amorphous SiO2 with 4.1 OH/nm², reaction O-H* + HfCl4 → O-HfCl3* + HCl at a full inhibitor layer of 2,2,6,6-tetramethyl-3,5-heptanedione (enol) (bound by Hthd + OH* → C11H19O2* + H2O; 1.4 per nm²), in-plane cell area 1.45 nm², pressure of the gas 10 Pa
functional: transition-state theory on rev-vdW-DF2//r2SCAN+rVV10
remark: not checked against measurements; a higher saddle may lie on the way; an unconfirmed saddle; one patch of a glass that a learned potential made; the reference layer relaxed to a lower form; the slab has a lower form; with estimated vibrations
log10 of the net rate per site in s⁻¹, ignoring competing reactions (150 °C): 0.6
log10 of the net rate per site in s⁻¹, ignoring competing reactions (250 °C): 0.3
log10 of the net rate per site in s⁻¹, ignoring competing reactions (350 °C): 0.0

amorphous HfO2 with 6.7 OH per nm², reaction O-H* + Ru(tmm)(CO)3 → O-Ru(CO)3(tmm·H)* (Ru(tmm)(CO)3 = tricarbonyl(trimethylenemethane)ruthenium) at a full inhibitor layer of (dimethylamino)trimethylsilane (bound by SiMe3(NMe2) + H* → SiC3H9* + C2H7N; 2.5 per nm²), less one molecule per cell,, 1.19 nm² cell, gas at 10 Pa
functional: transition-state theory on HSE06-D3(BJ)//r2SCAN+rVV10
remark: not checked against measurements; one patch of a glass that a learned potential made; the product can fall back, so it assumes a further step that takes 1 s; with estimated vibrations
log10 of the net rate per site in s⁻¹, ignoring competing reactions (150 °C): -16.2
log10 of the net rate per site in s⁻¹, ignoring competing reactions (250 °C): -14.5
log10 of the net rate per site in s⁻¹, ignoring competing reactions (350 °C): -14.5

beta-Si3N4 (0001) with 6.0 OH and 6.0 NH groups per nm², reaction N-H* + Hf(NO3)4 → N-Hf(NO3)3* + HNO3, in-plane cell area 1.50 nm², pressure of the gas 10 Pa
functional: transition-state theory on optB88-vdW//r2SCAN+rVV10
remark: r2SCAN+rVV10 missed its lab check on sticking probabilities; includes a surface proton's move; other bonds change too; the slab has a lower form; with estimated vibrations
log10 of the net rate per site in s⁻¹, ignoring competing reactions (150 °C): -12.8
log10 of the net rate per site in s⁻¹, ignoring competing reactions (250 °C): -8.1
log10 of the net rate per site in s⁻¹, ignoring competing reactions (350 °C): -5.9
log10 of the net rate per site in s⁻¹, ignoring competing reactions (450 °C): -5.4

clean TiN (100) facet, reaction SiMe3Cl → C3H8ClSi* + H* (by C-H scission, with the H going to the surface's N; SiMe3Cl = chlorotrimethylsilane), in-plane cell area 1.16 nm², pressure of the gas 10 Pa
functional: transition-state theory on rev-vdW-DF2//r2SCAN+rVV10
remark: this method missed its lab check on sticking probabilities; its electronic state is in doubt; the product can fall back, so it assumes a further step that takes 1 s; with estimated vibrations
log10 of the net rate per site in s⁻¹, ignoring competing reactions (150 °C): -15.8
log10 of the net rate per site in s⁻¹, ignoring competing reactions (250 °C): -15.2
log10 of the net rate per site in s⁻¹, ignoring competing reactions (350 °C): -14.7
log10 of the net rate per site in s⁻¹, ignoring competing reactions (450 °C): -14.3

bare Ru(0001), reaction Ru(EtCp)(dmpd) → C14H19Ru* + H* (by C-H scission; Ru(EtCp)(dmpd) = (2,4-dimethylpentadienyl)(ethylcyclopentadienyl)ruthenium) at a full inhibitor layer of 3-hexyne (bound by hexyne → C6H9* + ½ H2; 3.2 per nm²), less one molecule per cell,, 1.57 nm² cell, gas at 10 Pa
functional: transition-state theory on rev-vdW-DF2//r2SCAN+rVV10
remark: not checked against measurements; an unconfirmed saddle; assumes that the H is carried off; with estimated vibrations
log10 of the net rate per site in s⁻¹, ignoring competing reactions (150 °C): -10.4
log10 of the net rate per site in s⁻¹, ignoring competing reactions (250 °C): -8.6
log10 of the net rate per site in s⁻¹, ignoring competing reactions (350 °C): -7.4

bare Cu(111), reaction [C5HF6O2]* + HfCl4 → Cl* + [C5HF6O2]HfCl3* at a full inhibitor layer of hexafluoroacetylacetone (enol) (bound by Hhfac → C5HO2F6* + ½ H2; 2.7 per nm²), 1.48 nm² cell, gas at 10 Pa
functional: transition-state theory on r2SCAN+rVV10
remark: not checked against measurements; a higher saddle may lie on the way; a product has no bond to the surface, and might desorb; from a constrained structure, not a true saddle; the top may be a constrained point on the way into the layer; with estimated vibrations
log10 of the net rate per site in s⁻¹, ignoring competing reactions (150 °C): -2.2
log10 of the net rate per site in s⁻¹, ignoring competing reactions (250 °C): -1.6
log10 of the net rate per site in s⁻¹, ignoring competing reactions (350 °C): -1.6

bare Co(0001), reaction MoO2Cl2 → MoOCl2* + O* at a full inhibitor layer of acetylacetone (enol) (bound by Hacac → C5H7O2* + ½ H2; 2.7 per nm²), less one molecule per cell,, 1.47 nm² cell, gas at 10 Pa
functional: transition-state theory on optB88-vdW//r2SCAN+rVV10
remark: not checked against measurements; from a constrained structure, not a true saddle; the product can fall back, so it assumes a further step that takes 1 s; with estimated vibrations
log10 of the net rate per site in s⁻¹, ignoring competing reactions (250 °C): -5.6
log10 of the net rate per site in s⁻¹, ignoring competing reactions (400 °C): -4.3
log10 of the net rate per site in s⁻¹, ignoring competing reactions (550 °C): -4.4

a-MoO3 with 4.1 OH/nm² (Mo native oxide model), reaction [C6H6N]* + HfCl4 → Cl* + [C6H6N]HfCl3 at a full inhibitor layer of aniline (bound by aniline + OH* → C6H6N* + H2O; 2.7 per nm²), less one molecule per cell,, in-plane cell area 1.46 nm², pressure of the gas 10 Pa
functional: transition-state theory on r2SCAN+rVV10
remark: not checked against measurements; a structure isn't fully relaxed; no saddle was found; one patch of a glass that a learned potential made; the products lie above the transition state; with estimated vibrations
log10 of the net rate per site in s⁻¹, ignoring competing reactions (150 °C): -9.4
log10 of the net rate per site in s⁻¹, ignoring competing reactions (250 °C): -4.5
log10 of the net rate per site in s⁻¹, ignoring competing reactions (350 °C): -2.8

pristine W(110), reaction Hf(OtBu)4 → C16H35HfO4* + H* (by C-H scission; Hf(OtBu)4 = tetrakis(tert-butoxo)hafnium) at a full inhibitor layer of bis(dimethylamino)dimethylsilane (bound by SiMe2(NMe2)2 → SiC4H12N* + C2H6N*; 1.3 per nm²), less one molecule per cell,, in-plane cell area 1.48 nm², pressure of the gas 10 Pa
functional: transition-state theory on r2SCAN+rVV10
remark: not checked against measurements; assumes that the H is carried off; crowded by its periodic images; with estimated vibrations
log10 of the net rate per site in s⁻¹, ignoring competing reactions (150 °C): 2.0
log10 of the net rate per site in s⁻¹, ignoring competing reactions (250 °C): 0.2
log10 of the net rate per site in s⁻¹, ignoring competing reactions (350 °C): -1.0

amorphous Al2O3 with 7.2 OH per nm², reaction OH* + PhPO3H2 → C6H6O3P* + H2O (PhPO3H2 = phenylphosphonic acid), 1.11 nm² cell, gas at 10 Pa
functional: transition-state theory on ωB97M-V//r2SCAN+rVV10
remark: r2SCAN+rVV10 missed its lab check on sticking probabilities; includes a surface proton's move; one patch of a glass that a learned potential made; the slab has a lower form; with estimated vibrations
log10 of the net rate per site in s⁻¹, ignoring competing reactions (150 °C): 4.3
log10 of the net rate per site in s⁻¹, ignoring competing reactions (250 °C): 4.3
log10 of the net rate per site in s⁻¹, ignoring competing reactions (350 °C): 4.2
log10 of the net rate per site in s⁻¹, ignoring competing reactions (450 °C): 4.2

Cu2O(100) surface bearing 5.6 bridging OH groups per nm², representing the native oxide of copper, reaction Ru(EtCp)2 → C14H17Ru* + H* (by C-H scission, and then H2O leaves to the gas; Ru(EtCp)2 = bis(ethylcyclopentadienyl)ruthenium) at a full inhibitor layer of aniline (bound by aniline + OH* → C6H6N* + H2O; 4.2 per nm²), less one molecule per cell,, in-plane cell area 1.43 nm², pressure of the gas 10 Pa
functional: transition-state theory on rev-vdW-DF2//r2SCAN+rVV10
remark: not checked against measurements; an unconfirmed saddle; with estimated vibrations
log10 of the net rate per site in s⁻¹, ignoring competing reactions (150 °C): -15.3
log10 of the net rate per site in s⁻¹, ignoring competing reactions (250 °C): -11.8
log10 of the net rate per site in s⁻¹, ignoring competing reactions (350 °C): -9.5

amorphous WO3 with 4.1 OH per nm² (a model of tungsten's native oxide), reaction O-H* + HfCp2Cl2 → O-Hf(C5H5)2Cl* + HCl (HfCp2Cl2 = dichlorobis(cyclopentadienyl)hafnium), 1.46 nm² cell, gas at 10 Pa
functional: transition-state theory on optB88-vdW//r2SCAN+rVV10
remark: r2SCAN+rVV10 missed its lab check on sticking probabilities; a lower path may exist; a structure isn't fully relaxed; one patch of a glass that a learned potential made
log10 of the net rate per site in s⁻¹, ignoring competing reactions (150 °C): 4.0
log10 of the net rate per site in s⁻¹, ignoring competing reactions (250 °C): 3.2
log10 of the net rate per site in s⁻¹, ignoring competing reactions (350 °C): 2.3
log10 of the net rate per site in s⁻¹, ignoring competing reactions (450 °C): 1.7

pristine Pt(111), reaction H2 → H* + H*, in-plane cell area 1.07 nm², pressure of the gas 10 Pa
functional: transition-state theory on optB88-vdW//r2SCAN+rVV10
remark: r2SCAN+rVV10 missed its lab check on barriers; assumes that the H is carried off; its electronic state is in doubt; no saddle was found
log10 of the net rate per site in s⁻¹, ignoring competing reactions (150 °C): 5.3
log10 of the net rate per site in s⁻¹, ignoring competing reactions (250 °C): 5.2
log10 of the net rate per site in s⁻¹, ignoring competing reactions (350 °C): 5.2
log10 of the net rate per site in s⁻¹, ignoring competing reactions (450 °C): 5.1

2×1-reconstructed Si(100) with both atoms of each dimer terminated by one H apiece, reaction Si-H* + Ge2H6 → Si-GeH3* + GeH4, in-plane cell area 1.18 nm², pressure of the gas 10 Pa
functional: transition-state theory on ωB97M-V//r2SCAN+rVV10
remark: r2SCAN+rVV10 missed its lab check on sticking probabilities; an upper limit; with estimated vibrations
log10 of the net rate per site in s⁻¹, ignoring competing reactions (150 °C): -26.5
log10 of the net rate per site in s⁻¹, ignoring competing reactions (250 °C): -21.3
log10 of the net rate per site in s⁻¹, ignoring competing reactions (350 °C): -17.7
log10 of the net rate per site in s⁻¹, ignoring competing reactions (450 °C): -15.1

amorphous Si2N2O (1.7 NH2/nm², 3.4 OH/nm², 3.4 NH/nm²), reaction O-H* + SiH4 → O-SiH3* + H2, in-plane cell area 1.18 nm², pressure of the gas 10 Pa
functional: transition-state theory on optB88-vdW//r2SCAN+rVV10
remark: r2SCAN+rVV10 missed its lab check on sticking probabilities; its edge-sharing tetrahedra may be unusually reactive; one patch of a glass that a learned potential made; the slab has a lower form
log10 of the net rate per site in s⁻¹, ignoring competing reactions (150 °C): -10.7
log10 of the net rate per site in s⁻¹, ignoring competing reactions (250 °C): -8.3
log10 of the net rate per site in s⁻¹, ignoring competing reactions (350 °C): -6.7
log10 of the net rate per site in s⁻¹, ignoring competing reactions (450 °C): -5.5

amorphous TiO2 with 4.1 OH/nm², reaction O-H* + HfCpCl3 → O-HfCl3* + CpH (HfCpCl3 = trichloro(cyclopentadienyl)hafnium), in-plane cell area 1.46 nm², pressure of the gas 10 Pa
functional: transition-state theory on HSE06-D3(BJ)//r2SCAN+rVV10
remark: r2SCAN+rVV10 missed its lab check on sticking probabilities; one patch of a glass that a learned potential made; with estimated vibrations
log10 of the net rate per site in s⁻¹, ignoring competing reactions (150 °C): -1.2
log10 of the net rate per site in s⁻¹, ignoring competing reactions (250 °C): 1.5
log10 of the net rate per site in s⁻¹, ignoring competing reactions (350 °C): 3.0
log10 of the net rate per site in s⁻¹, ignoring competing reactions (450 °C): 2.6